Compound; Symmetry; Theory; Volume [Å³/atom]
ZnCdSn2As3Sb; P1; DFT-PBEsol; 28